First-principles data

crystal	symmetry	theory	E_form [eV/atom]	lab value
AlLiSiO₄	#82	r²SCAN	-2.99	AlLiSiO4 (phase not stated): formation enthalpy -2124.2 kJ/mol (298 K)
TaOCl3	P42/mnm	r2SCAN+rVV10	-2.08	TaOCl3 (phase not stated): formation enthalpy -213.3 kcal/mol, or -1.85 eV/atom (298 K)
Pb₉C₃₆ClF₁₇	#1	r2SCAN+rVV10	-1.04	-
Ba₂RaCl₆	#71	r2SCAN+rVV10	-2.99	-